{"compound": "Zr2TeSe", "space_group": "Amm2, No. 38", "method": "r2SCAN", "mean Se–neighbor distance (6 nearest neighbors) [Å]": 2.794}
{"compound": "La4PdPSe2", "space_group": "P2/m, No. 10", "method": "r2SCAN", "mean Se–neighbor distance (6 nearest neighbors) [Å]": 3.097}
{"compound": "Ag4TeSeS4", "space_group": "Cm, No. 8", "method": "r2SCAN", "mean Se–neighbor distance (6 nearest neighbors) [Å]": 2.762, "mean S–neighbor distance (6 nearest neighbors) [Å]": 2.704}
{"compound": "Sc4SbTeSe2", "space_group": "P2/m, No. 10", "method": "r2SCAN", "mean Se–neighbor distance (6 nearest neighbors) [Å]": 2.742}
{"compound": "Sn6Te4Se", "space_group": "C2, No. 5", "method": "r2SCAN", "mean Se–neighbor distance (6 nearest neighbors) [Å]": 3.071, "mean Te–neighbor distance (6 nearest neighbors) [Å]": 3.167}
{"compound": "Pb6Sn6S8TeSe3", "space_group": "Cm, No. 8", "method": "PBEsol", "mean Se–neighbor distance (6 nearest neighbors) [Å]": 2.992, "mean Te–neighbor distance (6 nearest neighbors) [Å]": 3.111}
{"compound": "PbSn3Te3Se", "space_group": "Amm2, No. 38", "method": "PBEsol", "mean Se–neighbor distance (6 nearest neighbors) [Å]": 3.049}
{"compound": "Mg4TeSeS10", "space_group": "P-1, No. 2", "method": "r2SCAN", "mean Se–neighbor distance (6 nearest neighbors) [Å]": 2.645}
{"compound": "Cd6S4TeSe", "space_group": "C2", "method": "r2SCAN", "mean Se–neighbor distance (6 nearest neighbors) [Å]": 2.835, "mean Te–neighbor distance (6 nearest neighbors) [Å]": 2.943}
{"compound": "Ba6Se5", "space_group": "C2/m", "method": "r2SCAN", "mean Se–neighbor distance (6 nearest neighbors) [Å]": 3.318}
{"compound": "SrMg5Se5S", "space_group": "Cm", "method": "HSE06", "mean Se–neighbor distance (6 nearest neighbors) [Å]": 2.796, "mean S–neighbor distance (6 nearest neighbors) [Å]": 2.733}
{"compound": "Nb8B4Sn2SeS", "space_group": "Imm2, No. 44", "method": "r2SCAN", "mean Se–neighbor distance (6 nearest neighbors) [Å]": 2.657}
{"compound": "Ba4AuPSeS", "space_group": "Pm", "method": "HSE06", "mean Se–neighbor distance (6 nearest neighbors) [Å]": 3.308}
{"compound": "Pb6S2Te3Se", "space_group": "C2, No. 5", "method": "HSE06", "mean Se–neighbor distance (6 nearest neighbors) [Å]": 3.111, "mean Te–neighbor distance (6 nearest neighbors) [Å]": 3.219}
{"compound": "NaLa2TlSeS3", "space_group": "Pm, No. 6", "method": "PBEsol", "mean Se–neighbor distance (6 nearest neighbors) [Å]": 3.057, "mean S–neighbor distance (6 nearest neighbors) [Å]": 3.017}
{"compound": "Mg6SSe5", "space_group": "C2/m", "method": "HSE06", "mean Se–neighbor distance (6 nearest neighbors) [Å]": 2.718}
{"compound": "Cd5STeSe3", "space_group": "Cm, No. 8", "method": "r2SCAN", "mean Se–neighbor distance (6 nearest neighbors) [Å]": 2.867, "mean Te–neighbor distance (6 nearest neighbors) [Å]": 2.960}
{"compound": "MgCd2STeSe", "space_group": "C2/c, No. 15", "method": "r2SCAN", "mean Se–neighbor distance (6 nearest neighbors) [Å]": 2.863, "mean Te–neighbor distance (6 nearest neighbors) [Å]": 2.948}
{"compound": "Ba2SrCaSe3S", "space_group": "Pm, No. 6", "method": "HSE06", "mean Se–neighbor distance (6 nearest neighbors) [Å]": 3.173, "mean S–neighbor distance (6 nearest neighbors) [Å]": 3.124}
{"compound": "Pb6Se2SBr6", "space_group": "C2/m", "method": "r2SCAN+rVV10", "mean Se–neighbor distance (6 nearest neighbors) [Å]": 3.077, "mean S–neighbor distance (6 nearest neighbors) [Å]": 3.016}
{"compound": "Mg3SnSTe2Se", "space_group": "Cm, No. 8", "method": "HSE06", "mean Se–neighbor distance (6 nearest neighbors) [Å]": 2.946, "mean Te–neighbor distance (6 nearest neighbors) [Å]": 2.992}
{"compound": "ZrSe2", "space_group": "C2/m, No. 12", "method": "PBEsol", "mean Se–neighbor distance (6 nearest neighbors) [Å]": 2.876}